Simulation summary

Crystal & Space group & Case & Method & Remark & Result \\
\hline
Ba3SrSn2O8 & Cm & - & GGA-PBEsol & - & density 6.458 g cm⁻³; ⟨dNN⟩ 2.203 Å; lattice parameter a 13.01 Å; length of lattice vector b 5.842 Å; lattice parameter c 5.854 Å; interaxial angle β in the conventional cell 90.13 deg \\
hexagonal AlV2N & P6_3/mmc & point defect Al_V^{0}, 32-atom cell & HSE & - & density of states within about 0.4 eV of the Fermi energy 0.483 states/eV per atom \\
CaPtPdGa2 & I-4m2 & - & HISS & - & density of states within about 0.4 eV of the Fermi energy 0.393 states/eV per atom \\
monoclinic GeSi6C6Sn & Cm & point defect V_Si^{0} (site 2 of 6), 28-atom cell & GGA-PBEsol & doubtful: it relaxed to a cell whose proportions differ from the given one's by over 8% & density of states within about 0.4 eV of the Fermi energy 0.059 states/eV per atom \\
tetragonal CaSr2(110) & I4/mmm & 11.6 Å film & HSE12 & - & theoretical band gap Eg 0.00 eV \\
D022 Al3V & - & point defect Sb_Al (site 2 of 2), 1 in 27 & r²SCAN & doubtful: the average over energy may be far from the value at the Fermi level itself, and can even change the other way & density of states within about 0.4 eV of the Fermi energy 0.332 states/eV per atom \\
tetragonal ScLaP(100) & I4/mmm & 6.3 Å film & r²SCAN & - & density of states within about 0.2 eV of the Fermi energy 1.068 states/eV per atom \\
orthorhombic GeSi2 & Fmmm & point defect In_Ge (next to 2 Ge and 2 Si), 1 in 12 & PET-MAD-S 1.6 (machine-learned potential) & - & energy of substitution 0.77 eV \\
tetragonal Al2AuTi & P4/mmm & - & PBEsol+DMFT & - & maximum dynamically screened moment of a d shell in the paramagnetic state 0.172 μ_B; maximum instantaneous local moment of a d shell 1.668 μ_B; ratio of the quasiparticle effective mass to the band mass 1.155 \\
monoclinic Ga3AlSi2O10 & Cm & - & GW (G0W0 from HSE06) & - & theoretical band gap Eg 6.69 eV \\
inverse Heusler CoFe2Ge(110) & - & 6.0 Å film & r2SCAN+rVV10 & - & net magnetization 1.71 μ_B/atom \\
tetragonal Al3Fe2Mn(101) & P4/mmm & 5.4 Å film & r²SCAN & - & surface energy σ 1.94 J/m² \\
Ge9S9AsSe8 & - & isolated sheet, middle pair & GGA-PBEsol & doubtful: the cells may differ in a second way, such as a distortion that only some of them made, so their differences needn't come from the stated change & E_int of the pair (< 0 for attraction) -0.599 eV \\
cubic ZnBe3Te4 & P-43m & - & PET-MAD-S 1.6 (machine-learned potential) & - & E_form -0.49 eV/atom \\
Cr3Pd2 & I4/mmm & (110) surface, 5.9 Å film & r²SCAN & doubtful & surface energy σ 1.11 J/m² \\
orthorhombic CuPd2La2 & Immm & - & HSE & - & density of states within about 0.2 eV of the Fermi energy 0.594 states/eV per atom \\
tetragonal AgRbC2(110) & P4/mmm & 12.6 Å film & HSE & - & theoretical band gap Eg 3.63 eV \\
Mn2Bi3 & R-3c & (10-11) surface, 8.5 Å film & r²SCAN & - & net magnetization 1.56 μ_B/atom \\
tetragonal SnAg(100) & I4/m & 10.6 Å film & r²SCAN & - & ⟨dNN⟩ 2.881 Å; slab thickness between the outermost nuclei 9.273 Å; shortest interatomic distance 2.828 Å \\
MgZrN2 & Pnma & (100) surface, 9.6 Å film & r²SCAN & - & valence band maximum below the vacuum level 4.30 eV \\
Ca5N2SeS & Cm & - & HSE & - & enthalpy of mixing ΔH_mix from the C2/m end members Ca5N2Se2 and Ca5N2S2 2.456 meV/atom \\
orthorhombic AlInN2 & Pmn2_1 & point defect V_N^{0} (site 2 of 4), 32-atom cell & HSE & - & theoretical energy gap between occupied and unoccupied states 0.000 eV \\
cubic Zn2IrTa & F-43m & - & HSE & doubtful: it includes the strain energy of another functional's geometry & E_form -0.37 eV/atom \\
rhombohedral Ga5NP3As & R3m & - & PET-OMAD-S+D3(BJ) (machine-learned potential) & - & mean atomic volume 18.3 Å³/atom \\